First-principles data

| formula | symmetry | case | method | result |
|---|---|---|---|---|
| LiOsF6(10-10) slab | R-3 | 4.6 Å thick layer | PBEsol | ionization energy 7.2 eV |
| FeNi3Ga12 | Amm2 | - | PBEsol | E_f -0.2 eV per atom |